amorphous GeO2, reaction Ge-O + CH3OH → Ge-OCH3 + H-O of one molecule with one Ge-O bond, at one 1.75 Å bond picked for a low transition state, with the attacked Ge bonded to 4 O, and the leaving O to 2 Ge at an angle of 113° to the bond, with the molecule beside it, before it reacts / r2SCAN+rVV10 (remark: a learned potential made the glass) / distance from the attacked Ge to the leaving O: 1.78 Å / distance from the attacked Ge to the molecule's O: 2.08 Å / distance from the molecule's O to the transferred H: 0.97 Å / distance from the leaving O to the transferred H: 2.19 Å